Computed values

[r2SCAN+rVV10] β-Si3N4(0001) terminated with 6.0 NH2 and 6.0 NH groups per nm², reaction N-SiH2(NHtBu)* + H → N-SiH(NHtBu)* + H2 (hydrogen abstraction by a radical; following N-H* + SiH2(NHtBu)2 → N-SiH2(NHtBu)* + tBuNH2; the grafted Si is bonded to one NH of the surface), 1.50 nm² cell (remark: charges from the smooth valence density): effective Bader charge at the TS geometry of the Si atom taking part in the reaction = 2.87 e
[r2SCAN+rVV10] amorphous SiO2 presenting 1.4 free OH per nm², ligand transfer O* + GeF4 → O-GeF3* + F*, which hands F to a top Si atom (originally bonded to 4 O), 1.45 nm² cell (remark: one patch of a glass that a learned potential made; the saddle covers only a later part of the step; the site is in a strained three-membered ring; the surface is metastable, as it has a lower form): qTS(Si) of the reacting atom (Bader) = 3.32 e, qTS(O) of the reacting atom (Bader) = -1.55 e, qTS(Ge) of the reacting atom (Bader) = 2.71 e, qTS(F) of the reacting atom (Bader) = -0.78 e